Computed values

MoZrSeTe$_{3}$ (No. 156), +1.5% [11-20]/[0001] shear strain by r2SCAN+rVV10 => ⟨d$_{NN}$⟩ 2.743 Å, shortest Se–neighbor distance in the first coordination shell 2.658 Å, largest Se–ligand distance in the first coordination shell 2.671 Å
Fe$_{8}$Ag (No. 139) by PBEsol => average volume per atom 12 Å³/atom
C$_{4}$H$_{12}$Br$_{4}$FeP (No. 216) by HSE06+D3 (remark: doubtful: the result may have an error that comes from the set-up or the analysis) => directional harmonic mean hole mass ⟨1/m$_{h}$*⟩⁻¹ 1.538 m0
Au$_{2}$AgCu$_{2}$In$_{2}$ (No. 12) by HSE06 => mean density of states in a window of roughly ±0.2 eV centred on E$_{F}$ 0.221 states/eV per atom